First-principles data

| Compound | Space group | System | Functional | Remark | Result | measured |
|---|---|---|---|---|---|---|
| 2H-MoS2 | P63/mmc | - | r²SCAN+D4 | - | formation energy per atom -1.00 eV atom⁻¹ | formation enthalpy -65.8 kcal/mol (298 K, crystalline, fluorine bomb calorimetry) |
| SnHfO₄ | Pmmm, orthorhombic | - | DFT-HSE06 | - | computed direct band gap 3.31 eV; computed energy gap including spin-orbit interaction 3.31 eV | - |
| L21 GaVRu₂ | - | (110) slab | r²SCAN+rVV10 | - | surface energy 2.98 J/m² | - |
| HfZn₄Y₂O₄S₅ | P4̄m2, tetragonal | (001) slab | DFT-r2SCAN | may be polar | surface energy 2.56 J/m² | - |
| CsAgZn12Al2 | P321 | - | r²SCAN+rVV10 | - | theoretical density 6.08 g/cc; atomisation energy per atom 1.98 eV atom⁻¹; DOS at the Fermi level 0.244 per eV per atom | - |
| Fe₄BSb₂ | I4/mcm, tetragonal | - | DFT-r2SCAN | the magnetic order is undecided | max. atomic moment 2.51 μB; spontaneous magnetization 1.12 T; abs((N_↑ − N_↓)/(N_↑ + N_↓)) at EF 53 %; energy by which FM order is favored over the best competing order 0.0 meV per magnetic atom | - |
| Y3AgF10 | Fm-3m | (111) surface | the study of adsorption in HSE06+D4 (starting from r²SCAN's structures) | - | CO adsorption energy (HSE06+D4) -0.84 eV | - |
| HgCu₂GeTeS₃ | Cm, monoclinic | - | DFT-HSE06 | - | total magnetic moment per atom 0.00 μB/atom | - |
| Ca₃Ni₂VP₆O₂₁ | P1̄, triclinic | - | r²SCAN+U | - | formation energy per atom -2.67 eV atom⁻¹ | - |
| high-temperature hexagonal Al₂BaO₄ | - | - | r²SCAN+rVV10 | - | theoretical density 4.11 g/cc; formation energy ΔEcp relative to the most competing phases -13 meV per atom; atomisation energy per atom 6.38 eV atom⁻¹ | Al2BaO4 (P63): density 3.99 g/cm³ |
| β-Ga2Se3 | Cc | neutral Ga vacancy, Ga-rich | DFT-r2SCAN | - | defect formation enthalpy ΔHf 3.28 eV | - |
| TiNi | Pnma | - | DFT-r2SCAN | - | theoretical density 6.57 g/cc; formation energy ΔEcp relative to the most competing phases -27 meV per atom; atomisation energy per atom 5.06 eV atom⁻¹; DOS at the Fermi level 0.69 per eV per atom | TiNi (phase not stated): density 6.5 g/cm³ |
| HgAgZr₄Hf₂ | Pmmm, orthorhombic | - | r²SCAN+rVV10 | - | bulk modulus 115 GPa | - |
| BiFeF4 | P4/nnc | - | DFT-HSE06 | - | computed direct band gap 3.21 eV; computed energy gap including spin-orbit interaction 2.73 eV | - |
| LaRbSi₂Te₂O₁₂ | P312, trigonal | - | DD-RSH-CAM | - | computed Eg (DD-RSH-CAM) 7.58 eV | - |
| Li2Ir | P-3m1 | - | DFT-r2SCAN | - | total magnetic moment per atom 0.00 μB/atom | - |
| CrIn₂FeO₆ | R3, rhombohedral | - | DFT-HSE06 | - | computed direct band gap 3.45 eV; theoretical density 6.41 g/cc; formation energy ΔEcp relative to the most competing phases 53 meV per atom | - |
| InW₇Ta₆Sb₂ | P4/mmm, tetragonal | - | DFT-r2SCAN | - | formation energy per atom -0.06 eV atom⁻¹ | - |
| NiPt5GaAl | P4/mmm | - | DFT-r2SCAN | - | cell volume per atom 14.2 Å^3/atom | - |
| Cd3Te2S | P3m1 | (11-20) surface | DFT-r2SCAN | - | ionisation energy 5.64 eV | - |
| Ca2LaAgAsBr5 | P-3m1 | - | r²SCAN+rVV10 | - | bulk modulus 21 GPa | - |
| YAl3Te6 | P2/m | (20-1) surface | r²SCAN+rVV10 | perhaps lowered by a distortion | surface energy 0.37 J/m² | - |
| rock-salt ScO | - | - | DFT-PBEsol | - | computed Eg 0.00 eV | - |
| Ni₂₅Lu₃ | P3m1, trigonal | (0001) slab | DFT-r2SCAN | - | surface energy 2.04 J/m² | - |